DFT results

Task: estimate the r²SCAN result for a (210) slab of tetragonal Ti$_4$Cr$_2$InGe (P-4m2).
Answer: surface formation energy 1.89 J/m2

Task: estimate the r²SCAN result for a (110) slab of cubic HfRu$_3$ (Pm-3m).
Answer: surface formation energy 2.44 J/m2

Q: What does r2SCAN+U give for the (010) surface of SrNiO2 (Cmcm) (no spin)?
A: The surface formation energy is 0.70 J/m2.

Q: What does r²SCAN give for a (02-21) slab of rhombohedral Ca$_3$Y$_3$Ni$_4$Al$_6$O$_{24}$ (R-3c) (remark: may be polar)?
A: The surface formation energy is 1.56 J/m2.

Q: What does GGA-PBEsol give for the (100) surface of PrH3 (Pnnm)?
A: The surface formation energy is 0.92 J/m2.

Q: What does r²SCAN give for a (10-13) slab of trigonal NbV$_3$Cr$_4$Al$_4$ (P-3m1)?
A: The surface formation energy is 2.28 J/m2.

Q: What does r2SCAN+U give for a (001) slab of orthorhombic CuNiGeO$_4$ (Imma)?
A: The surface formation energy is 1.21 J/m2.

Q: What does r2SCAN+rVV10 give for the (01-12) surface of B8O3S6 (P321) (remark: may be polar)?
A: The surface formation energy is 0.55 J/m2.

Task: estimate the r²SCAN result for a (0001) slab of rhombohedral boron subphosphide (B$_6$P) (R-3m) (remark: may be polar).
Answer: surface formation energy 3.40 J/m2

Q: What does r²SCAN give for a (001) slab of tetragonal MoMnC (P4/mmm)?
A: The surface formation energy is 1.73 J/m2.

Task: estimate the r²SCAN result for a (11-1) slab of triclinic Sr$_2$FeRuO$_6$ (P1) (remark: may be polar).
Answer: surface formation energy 1.26 J/m2

Task: estimate the r²SCAN result for a (110) slab of cubic boron phosphide.
Answer: surface formation energy 2.10 J/m2